AlN (aluminum nitride), Co incorporated on the Al sublattice (Co(Al)), charge +1, spin 5/2, about C3v symmetry, nucleus: N with 1 Co at 1.90 Å and 3 Al at 1.92 Å, 1.9 Å from the atom with the most spin, mean of 4 alike / DFT-HSE06 / isotropic ¹⁴N hyperfine coupling a 5.98 MHz / axial ¹⁴N hyperfine coupling b (A∥ = a + 2b) 1.96 MHz / quadrupole coupling eQVzz/h of ¹⁴N 1.23 MHz / field-gradient asymmetry η 0.01 / net spin on the atom (in its Voronoi cell) 0.373 electrons / net s spin on the atom (in its PAW sphere) 0.015 electrons
cubic BN (space group F-43m, cubic), Mg–vacancy defect pair (Mg(B)–Vac(N)), charge -1, spin 1/2, about Cs symmetry, nucleus: N with 4 B at 1.55 to 1.57 Å, 3.85 Å from the atom with the most spin, mean of 2 alike / PBEsol on HSE06 geometries / isotropic ¹⁴N hyperfine coupling a 3.57 MHz / axial ¹⁴N hyperfine coupling b (A∥ = a + 2b) 0.37 MHz / quadrupole coupling eQVzz/h of ¹⁴N -0.12 MHz / net spin on the atom (in its Voronoi cell) 0.006 electrons
orthorhombic Si2N2O (space group Cmc21, orthorhombic), B–P defect pair (B(Si)–P(Si)), charge -1, spin 1/2, about C1 symmetry, nucleus: N with 1 B at 1.59 Å, 1 P at 1.68 Å and 1 Si at 1.74 Å, 1.68 Å from the atom with the most spin / r²SCAN on HSE06 geometries (remark: this charge is never the stable one; in a test radical the isotropic part was over 25% off the all-electron value) / isotropic ¹⁴N hyperfine coupling a 84.8 MHz / axial ¹⁴N hyperfine coupling b (A∥ = a + 2b) 5.79 MHz
GaN (gallium nitride), In–Zn defect pair (In(Ga)–Zn(Ga)), charge 0, spin 1/2, about Cs symmetry, nucleus: N with 2 Ga at 1.91 Å, 1 Zn at 1.98 Å and 1 In at 2.12 Å, 3.16 Å from the atom with the most spin / r²SCAN on HSE06 geometries (remark: in a test radical the isotropic part was over 25% off the all-electron value) / isotropic ¹⁴N hyperfine coupling a 9.71 MHz / axial ¹⁴N hyperfine coupling b (A∥ = a + 2b) 6.39 MHz
β-Si3N4, Rh at an interstitial site (Rh(i)), charge +1, spin 1, about S6 symmetry, nucleus: N with 3 Si at 1.76 Å and 1 Rh at 2.46 Å, 2.46 Å from the atom with the most spin, mean of 6 alike / PBEsol on HSE06 geometries / isotropic ¹⁴N hyperfine coupling a 7.11 MHz / axial ¹⁴N hyperfine coupling b (A∥ = a + 2b) 2.15 MHz / quadrupole coupling eQVzz/h of ¹⁴N -1.11 MHz / net spin on the atom (in its Voronoi cell) 0.076 electrons
rutile SnO2, F–N defect pair (F(O)–N(O)), charge +1, spin 1/2, about C2v symmetry, nucleus: N with 3 Sn at 2.09 to 2.15 Å, part of the defect and with the most spin / PBEsol on HSE06 geometries / isotropic ¹⁴N hyperfine coupling a 23.9 MHz / axial ¹⁴N hyperfine coupling b (A∥ = a + 2b) 37.5 MHz / quadrupole coupling eQVzz/h of ¹⁴N 3.21 MHz / net spin on the atom (in its Voronoi cell) 0.846 electrons